Computed values

formula & symmetry & theory & result \\
\hline
Cu2ZnGeSe4 & I-4 & DFT-r2SCAN & energy separation between the two highest valence bands 0.00 eV \\
Bi3Mn2O7 & P21, monoclinic & r2SCAN+U & second-order elastic constant C46 4.0 GPa \\
Fr5AgBi2 & R-3m, rhombohedral & r2SCAN+rVV10 & volume 49.0 Å³/atom \\
YSc15Zr4 & P4/mmm & DFT-r2SCAN & density of electronic states at εF 0.93 per eV per atom \\